Compound, Symmetry, Functional, Remark, Result
Ta₂Pb₃O₈, "R3̄m, #166", r2SCAN+rVV10, -, volume 15.9 Å³ per atom
ZnLi₂GeTe₄, "I4̄2m, #121", PBEsol, -, conduction-band effective mass 0.21 m0
PbPtSeTe, "Pmn2₁, #31", SCAN+rVV10, -, density of states N(E) averaged over approximately E_F ± 0.2 eV 0.400 states/eV per atom
SrSnF6, Fm-3m, r²SCAN, without LO-TO splitting, highest Γ-point phonon frequency 616 cm^-1